First-principles data

transition-state theory on r²SCAN+rVV10 predicts that the reaction Hf(NMe2)4 → C8H23HfN4* + H* (by C-H scission; Hf(NMe2)4 = tetrakis(dimethylamido)hafnium) at a full inhibitor layer of (diethylamino)trimethylsilane (bound by SiMe3(NEt2) → SiC7H18N* + ½ H2; 1.9 per nm²), less one molecule per cell, on bare Ru(0001) (1.57 nm² cell, gas at 10 Pa) (remark: not checked against measurements; an unconfirmed saddle; with estimated vibrations) has an Arrhenius parameter Ea for the rate constant from the adsorbed state at 250 °C of 0.42 eV, a log₁₀ of the Arrhenius prefactor for the surface reaction starting from the adsorbed state, in s⁻¹, at 250 °C of 13.1, a common logarithm of the forward reaction rate coefficient (per second, from the adsorbed state) at 250 °C of 9.0, a log10(k_−1/s⁻¹) for the reverse step at 250 °C of 3.9 and a log10 of the reactive sticking coefficient at 250 °C of 0.0.
transition-state theory on optB88-vdW//r²SCAN+rVV10 predicts that the reaction [C4H9S]* + Ru(chd)(CO)3 → [C4H9S]Ru(chd)(CO)2* + CO (Ru(chd)(CO)3 = tricarbonyl(1,3-cyclohexadiene)ruthenium) at a full inhibitor layer of butanethiol (bound by BuSH → C4H9S* + ½ H2; 6.1 per nm²), less one molecule per cell, on pristine Cu(111) (in-plane cell area 1.48 nm², pressure of the gas 10 Pa) (remark: not checked against measurements; from a constrained structure, not a true saddle; with estimated vibrations) has an Arrhenius parameter Ea for the rate constant from the adsorbed state at 250 °C of 3.16 eV, a common logarithm of the forward reaction rate coefficient (per second, from the adsorbed state) at 250 °C of -17.9 and a log10 of the reactive sticking coefficient at 250 °C of -29.3.
transition-state theory on optB88-vdW//r²SCAN+rVV10 gives the reaction [C6H5O3P]H* + HfCl4 → [C6H5O3P]HfCl3* + HCl at a full inhibitor layer of phenylphosphonic acid (bound by PhPO3H2 + OH* → PC6H5O3* + H* + H2O; 3.3 per nm²), less one molecule per cell, on amorphous HfO2 surface bearing 6.7 OH groups per nm² (in-plane cell area 1.19 nm², pressure of the gas 10 Pa) (remark: not checked against measurements; one patch of a glass that a learned potential made; with estimated vibrations) an Arrhenius parameter Ea for the rate constant from the adsorbed state at 250 °C of 0.70 eV, a common logarithm of the forward reaction rate coefficient (per second, from the adsorbed state) at 250 °C of 6.4, a log10(k_−1/s⁻¹) for the reverse step at 250 °C of 10.3, an Arrhenius activation energy for desorption of the gaseous product at 250 °C of 0.33 eV, a log10 of the desorption rate constant of the gaseous product in s⁻¹ at 250 °C of 12.7 and a log10 of the reactive sticking coefficient at 250 °C of 0.0.
transition-state theory on rev-vdW-DF2//r²SCAN+rVV10 predicts that the reaction MoCl5 → MoCl4* + Cl* at a full inhibitor layer of acetone (bound by acetone → C3H5O* + ½ H2; 3.4 per nm²), less one molecule per cell, on clean (100) surface of TiN (in-plane cell area 1.78 nm², pressure of the gas 10 Pa) (remark: not checked against measurements; from a constrained structure, not a true saddle; with estimated vibrations) has an Arrhenius parameter Ea for the rate constant from the adsorbed state at 400 °C of 0.91 eV, a common logarithm of the forward reaction rate coefficient (per second, from the adsorbed state) at 400 °C of 6.4, a log10(k_−1/s⁻¹) for the reverse step at 400 °C of 10.8 and a log10(forward TOF / s⁻¹) at 400 °C, without the back reaction of 4.1.
transition-state theory on ωB97M-V//r²SCAN+rVV10 gives the reaction [C6H5N]H* + Ru(EtCp)2 → [C6H5N]Ru(EtCp)* + EtCpH (Ru(EtCp)2 = bis(ethylcyclopentadienyl)ruthenium) at a full inhibitor layer of aniline (bound by aniline → C6H6N* + H*; 1.4 per nm²) on a-SiO2 in the dried state (surface concentration of free OH: 1.4/nm²) with Si sites that are strained and exposed (in-plane cell area 1.45 nm², pressure of the gas 10 Pa) (remark: not checked against measurements; one patch of a glass that a learned potential made; the slab has a lower form; with estimated vibrations) an Arrhenius parameter Ea for the rate constant from the adsorbed state at 250 °C of 3.27 eV, a common logarithm of the forward reaction rate coefficient (per second, from the adsorbed state) at 250 °C of -20.4, a log10(k_−1/s⁻¹) for the reverse step at 250 °C of 2.8, an Arrhenius activation energy for desorption of the gaseous product at 250 °C of 0.82 eV, a log10 of the desorption rate constant of the gaseous product in s⁻¹ at 250 °C of 12.6 and a log10 of the reactive sticking coefficient at 250 °C of -29.3.
transition-state theory on optB88-vdW//r²SCAN+rVV10 gives the reaction Ta(NMe2)5 → Ta(NMe2)4* + NMe2* (Ta(NMe2)5 = pentakis(dimethylamido)tantalum) at a full inhibitor layer of butanethiol (bound by BuSH → C4H9S* + ½ H2; 6.1 per nm²), less one molecule per cell, on pristine W(110) (in-plane cell area 1.48 nm², pressure of the gas 10 Pa) (remark: not checked against measurements; from a constrained structure, not a true saddle; the inhibitors move aside, over an unknown barrier; the reference layer relaxed to a lower form; with estimated vibrations) an Arrhenius parameter Ea for the rate constant from the adsorbed state at 250 °C of 8.04 eV, a common logarithm of the forward reaction rate coefficient (per second, from the adsorbed state) at 250 °C of -67.8 and a log10 of the reactive sticking coefficient at 250 °C of -79.9.